Computed values

r2SCAN run on Gd₂AuAl₆Si₄ [R3̄m, #166] finished: ε″ (interband, 3 eV) = 18, ε″ (interband, 5 eV) = 10